SnZnY (Ima2, orthorhombic) (on the lattice of LaZnSn) was studied in PBEsol, where its mean distance to the closest neighbouring atom equals 2.787 Å and its mean Y-site bond distance (CN = 12) equals 3.357 Å. TiMoCN (R3m) (on the lattice of TiZrCN) was studied in r2SCAN, where its mean distance to the closest neighbouring atom equals 2.200 Å and its mean Mo-site bond distance (CN = 6) equals 2.262 Å. AlIn2As3 (P3m1, trigonal) (on the lattice of In2AlP3) was studied in PBE, where its mean distance to the closest neighbouring atom equals 2.479 Å and its mean As-site bond distance (CN = 4) equals 2.515 Å. CdPbO2 (Cm, monoclinic) (on the lattice of SnCdO2) was studied in rev-vdW-DF2, where its mean distance to the closest neighbouring atom equals 2.240 Å and its mean Pb-site bond distance (CN = 4) equals 2.394 Å. A15 V3Ge (+1.5% uniaxial strain along [001], other dimensions held) was studied in PBE, where its mean distance to the closest neighbouring atom equals 2.447 Å, its min. Ge–1NN distance equals 2.671 Å and its first-shell Ge bond distance (max.) equals 2.688 Å. Within PBE, Ru3Co (R-3m, rhombohedral) (on the lattice of CoCu3) is found to have a mean distance to the closest neighbouring atom of 2.507 Å and a mean Ru-site bond distance (CN = 12) of 2.552 Å. Within r2SCAN, CuZn2GaSe4 (R3m) (+2% biaxial strain in the (0001) plane, other dimensions held) is found to have a mean distance to the closest neighbouring atom of 2.427 Å, a min. Se–1NN distance of 2.389 Å and a first-shell Se bond distance (max.) of 2.743 Å. A 2D sheet of SnBrI was studied in PBEsol, where its mean distance to the closest neighbouring atom equals 3.040 Å, its height difference Δz between the highest and lowest atoms equals 3.495 Å, its a-axis lattice constant equals 4.367 Å and its mean Sn-site bond distance (CN = 6) equals 3.070 Å. K2SeBr6 (Fm-3m, cubic) (+2% uniaxial strain along [111], other dimensions held) was studied in r2SCAN, where its mean distance to the closest neighbouring atom equals 2.833 Å, its min. Br–1NN distance equals 2.583 Å and its first-shell Br bond distance (max.) equals 2.583 Å. A 2D sheet of SnGeSb4Se8 was studied in PBE, where its mean distance to the closest neighbouring atom equals 2.796 Å, its height difference Δz between the highest and lowest atoms equals 10.75 Å, its a-axis lattice constant equals 4.062 Å, its b-axis length equals 7.033 Å and its avg. 1NN shell distance (Se site) equals 2.922 Å. Sr3HfPb2O9 (Cmmm) (on the lattice of Sr3HfTi2O9) was studied in r2SCAN, where its mean distance to the closest neighbouring atom equals 2.131 Å and its mean Pb-site bond distance (CN = 6) equals 2.005 Å. Within PBE, Bi2Ga3Au3 (Pmm2, orthorhombic) (on the lattice of Au3Ga3Sb2) is found to have a mean distance to the closest neighbouring atom of 2.633 Å and an avg. 1NN shell distance (Bi site) of 3.022 Å. Within PBEsol, NbO2 (P4_2/mnm, tetragonal) (on the lattice of VO2) is found to have a mean distance to the closest neighbouring atom of 1.869 Å and a mean Nb-site bond distance (CN = 6) of 1.916 Å. Within PBE, GeSi9 (R3m, rhombohedral) (on the lattice of SnSi9) is found to have a mean distance to the closest neighbouring atom of 2.413 Å and a mean Ge-site bond distance (CN = 4) of 2.443 Å. Within PBE, VCaSrO4 (I4mm, tetragonal) (+4.5% shear strain between [001] and [110]) is found to have a mean distance to the closest neighbouring atom of 2.063 Å, a min. O–1NN distance of 1.887 Å and a first-shell O bond distance (max.) of 2.077 Å. ReMoW2S8 (P-6m2, hexagonal) (+1.5% shear strain between [1-100] and [0001]) was studied in PBE+D3(BJ), where its mean distance to the closest neighbouring atom equals 2.402 Å, its min. W–1NN distance equals 2.406 Å and its first-shell W bond distance (max.) equals 2.409 Å. Within PBEsol, a 2D sheet of SnZrSe4 (-1.2% biaxial strain in its plane) is found to have a mean distance to the closest neighbouring atom of 2.675 Å, a height difference Δz between the highest and lowest atoms of 3.235 Å, a min. Sn–1NN distance of 2.684 Å and a first-shell Sn bond distance (max.) of 2.765 Å. Within PBE, a 2D sheet of ZnGeCl6 is found to have a mean distance to the closest neighbouring atom of 2.354 Å, a height difference Δz between the highest and lowest atoms of 2.723 Å, an a-axis lattice constant of 6.192 Å and a mean Cl-site bond distance (CN = 2) of 2.408 Å. Within PBE+D3(BJ), W3TaS2Se6 (Pm, monoclinic) (+1.5% uniaxial strain along [001], other dimensions held) is found to have a mean distance to the closest neighbouring atom of 2.504 Å, a min. S–1NN distance of 2.427 Å and a first-shell S bond distance (max.) of 2.428 Å. Within PBE, Sn2Pb2S2TeSe (Pmm2, orthorhombic) (+3% biaxial strain in the (001) plane, other dimensions held) is found to have a mean distance to the closest neighbouring atom of 2.940 Å, a min. Se–1NN distance of 3.063 Å and a first-shell Se bond distance (max.) of 3.185 Å. Within PBEsol, a 2D sheet of SbInSe2Te (+0.5% biaxial strain in its plane) is found to have a mean distance to the closest neighbouring atom of 2.840 Å, a height difference Δz between the highest and lowest atoms of 6.579 Å, a min. Sb–1NN distance of 2.797 Å and a first-shell Sb bond distance (max.) of 2.982 Å. A 2D sheet of BiScSb2S6 was studied in r2SCAN, where its mean distance to the closest neighbouring atom equals 2.563 Å, its height difference Δz between the highest and lowest atoms equals 6.428 Å, its a-axis lattice constant equals 3.846 Å, its b-axis length equals 7.044 Å and its avg. 1NN shell distance (S site) equals 2.788 Å. NiPd (P-6m2, hexagonal) (+2.25% biaxial strain in the (10-10) plane, other dimensions held) was studied in PBEsol, where its mean distance to the closest neighbouring atom equals 2.637 Å, its min. Pd–1NN distance equals 2.637 Å and its first-shell Pd bond distance (max.) equals 2.720 Å. PdCo (P3m1, trigonal) (+1.5% uniaxial strain along [1-100], other dimensions held) was studied in PBEsol, where its mean distance to the closest neighbouring atom equals 2.544 Å, its min. Pd–1NN distance equals 2.580 Å and its first-shell Pd bond distance (max.) equals 2.826 Å. GaAl2P3 (I-4m2) (+2% biaxial strain in the (100) plane, other dimensions held) was studied in PBEsol, where its mean distance to the closest neighbouring atom equals 2.389 Å, its min. Al–1NN distance equals 2.388 Å and its first-shell Al bond distance (max.) equals 2.406 Å. Within PBEsol, a 2D sheet of GaAgSSe is found to have a mean distance to the closest neighbouring atom of 2.416 Å, a height difference Δz between the highest and lowest atoms of 3.969 Å, an a-axis lattice constant of 3.957 Å and a mean Ag-site bond distance (CN = 4) of 2.359 Å. OsHfSi (P-62m, hexagonal) (+2.4% uniaxial strain along [11-20], other dimensions held) was studied in r2SCAN, where its mean distance to the closest neighbouring atom equals 2.580 Å, its min. Si–1NN distance equals 2.476 Å and its first-shell Si bond distance (max.) equals 2.783 Å. A 2D sheet of Nb2SSe3 was studied in PBEsol, where its mean distance to the closest neighbouring atom equals 2.514 Å, its height difference Δz between the highest and lowest atoms equals 3.400 Å, its a-axis lattice constant equals 3.391 Å, its b-axis length equals 5.881 Å and its mean Nb-site bond distance (CN = 6) equals 2.556 Å. Within r2SCAN, β-Ag2Te (P2_1/c, monoclinic) (+4.5% shear strain between [010] and [100]) is found to have a mean distance to the closest neighbouring atom of 2.861 Å, a min. Te–1NN distance of 2.852 Å and a first-shell Te bond distance (max.) of 3.265 Å. NiPt3GeSi3 (Pm, monoclinic) (+2.25% shear strain between [001] and [010]) was studied in PBEsol, where its mean distance to the closest neighbouring atom equals 2.376 Å, its min. Pt–1NN distance equals 2.345 Å and its first-shell Pt bond distance (max.) equals 2.973 Å. RuTi (Pm-3m) (on the lattice of RuAl) was studied in PBE, where its mean distance to the closest neighbouring atom equals 2.601 Å and its mean Ti-site bond distance (CN = 8) equals 2.601 Å. Within PBE, hexagonal La2O2S (P-3m1, trigonal) (+4.5% shear strain between [11-20] and [1-100]) is found to have a mean distance to the closest neighbouring atom of 2.530 Å, a min. S–1NN distance of 3.016 Å and a first-shell S bond distance (max.) of 3.088 Å.